DFT results

* gaseous TiCl4(NH3)⁻, doublet, anion of: amminetetrachlorotitanium: ωB97X-D3(BJ) maximum Cl–Ti–N valence angle 177 deg
* gaseous TiCl3(NEtMe), name: trichloro(ethylmethylamido)titanium: ωB97X-D3(BJ) maximum Cl–Ti–N valence angle 108 deg
* gaseous TiCl4(NMe3)⁻, doublet, anion of: tetrachloro(trimethylamine)titanium: ωB97X-D3(BJ) maximum Cl–Ti–N valence angle 179 deg